First-principles data

a-HfO2 slab with 6.7 surface OH per nm², reaction O-H* + HfCl4 → O-HfCl3* + HCl at a full inhibitor layer of pinacolborane (bound by HBpin + H* → BC6H12O2* + H2; 3.3 per nm²), less one molecule per cell,, surface cell area 1.19 nm² | rev-vdW-DF2//r2SCAN+rVV10 (remark: not checked against measurements; one patch of a glass that a learned potential made; the top may be a constrained point on the way into the layer) | transition-state energy (relative to the separated reactants) -0.25 eV | shift of the transition-state energy by the inhibitor (inhibited less uninhibited surface, each at its best site) 1.06 eV
pristine Ru(10-10), reaction [C6H5N]H* + MoO2Cl2 → [C6H5N]MoOCl2(OH)* at a full inhibitor layer of aniline (bound by aniline → C6H6N* + ½ H2; 3.3 per nm²), A = 0.92 nm², P = 10 Pa | transition-state theory on optB88-vdW//r2SCAN+rVV10 (remark: not checked against measurements; an unconfirmed saddle; its electronic state is in doubt; r2SCAN+rVV10's magnetism here may be an artefact; the product can fall back, so it assumes a further step that takes 1 s; with estimated vibrations) | log10 of the net rate per site in s⁻¹, ignoring competing reactions (250 °C) -5.2 | log10 of the net rate per site in s⁻¹, ignoring competing reactions (400 °C) -7.0 | log10 of the net rate per site in s⁻¹, ignoring competing reactions (550 °C) -8.2